ordered AlSb0.125As0.875 (space group F-43m), Gd substitutional on Al (Gd_Al), ordered-alloy host, Wyckoff position 16e, coordinated by 4 As atoms (mean bond length 2.48 Å)
functional: DD-RSH-CAM
only stable charge state: 0.00 e

Zn substituting for Hf near the a-HfO2/a-InGaZn4O7 interface, layer: amorphous HfO2, distance from interface 1: 1.0 Å, bonded atoms: 5 O
functional: HSE06
remark: one site in one model; a metastable level; involves a charge at which the stack's own anions bond to each other; this method missed its lab check
(+1/0) charge transition level above the VBM of amorphous HfO2: 0.93 eV
thermodynamic transition level (+1/0), energy below the conduction band minimum of amorphous HfO2: 4.62 eV

underdense amorphous InGaZnO4 of density 5.24 g/cm³, O atom (neighbours Zn at 1.87 Å (which has 3 O), Zn at 1.92 Å (4 O), Zn at 1.92 Å (4 O)), defect-free, melt-quenched sample 8, broadened by 1 eV, energy scale aligned to the experimental peak of ZnO
functional: LAK with a full core hole on r²SCAN geometries
remark: not checked against measurements; a learned potential made the glass
maximum cross-section σ_max of the 1st of 4 O K-edge absorption peaks: 0.76 Mb
O K-edge XAS intensity at the top of peak 2 of 4 (as a cross section): 0.88 Mb
peak absorption cross section σ_peak at the oxygen K edge (3rd peak out of 4): 0.63 Mb
absolute height of the 4th of 4 oxygen K-edge XAS peaks: 0.37 Mb

rearranged form of bare monoclinic ZrO2(001), after adsorbing 11.2 HF per nm², removal of one surface atom as ZrF4(g), 1.07 nm² cell
functional: HSE06//r²SCAN+rVV10
remark: not checked against measurements; a rebuilt layer, which a real surface needn't reach; an upper bound
removal energy at the easiest site found, with any ligands taken from the surface: 3.95 eV

surface reaction ZrCpCl3* + AlCl3* → ZrCpCl2* + AlCl4* on the Al-terminated (110) surface of D0_23 ZrAl3
functional: harmonic transition-state theory on RPBE//rev-vdW-DF2
remark: further bonds break past the saddle
log10 of the forward rate coefficient in s⁻¹ per surface site at 200 °C, for unit coverages of the reactants: 4.1
log10 of the forward rate coefficient in s⁻¹ per surface site at 300 °C, for unit coverages of the reactants: 5.5
log10 of the forward rate coefficient in s⁻¹ per surface site at 400 °C, for unit coverages of the reactants: 6.4
base-10 logarithm of the per-site reverse rate constant in s⁻¹ at 300 °C and unit coverages: 4.8

surface reaction SiI3CH3_ads → SiI2CH3_ads + I_ads on Ti5Si3(0001), Si/Ti termination
functional: harmonic transition-state theory on r²SCAN+rVV10//rev-vdW-DF2
remark: the same calculation in rev-vdW-DF2 missed its lab check on barriers; run without spin, with rev-vdW-DF2's change with spin added; the program warned about an electronic state; it probably has a faster way to split; DFT didn't follow the whole path
base-10 logarithm of the forward reaction rate constant in s⁻¹ at 200 °C: 10.4
base-10 logarithm of the forward reaction rate constant in s⁻¹ at 300 °C: 10.8
base-10 logarithm of the forward reaction rate constant in s⁻¹ at 400 °C: 11.0
base-10 logarithm of the per-site reverse rate constant in s⁻¹ at 300 °C and unit coverages: -20.2
log₁₀ of the surface reaction probability per collision from the gas phase at 300 °C: 0.0

ZB gallium arsenide, W substitutional on Ga (W_Ga), charge 0, spin 1/2, about D2d symmetry, nucleus: Ga with 4 As at 2.45 to 2.46 Å, 8.02 Å from the atom with the most spin, mean of 4 alike
functional: HSE06
remark: the ground state is unsure; the isotropic part lacks core polarization
⁶⁹Ga principal hyperfine coupling constant (smallest in magnitude): 5.70 MHz
⁶⁹Ga principal hyperfine coupling constant (second largest in magnitude): 5.74 MHz
gallium-69 hyperfine parameter along the principal axis of strongest coupling: 6.91 MHz

MoBr4 on the Si-terminated tetragonal MoSi2(112) surface at an initial Br coverage of 6.5 atoms/nm², cell cross-section 1.24 nm^2
functional: RPBE//rev-vdW-DF2
remark: the same calculation in rev-vdW-DF2 missed its lab check on clean surfaces; the surface itself rearranges; the layer has a lower arrangement that the search missed
Ead (negative = bound): 0.26 eV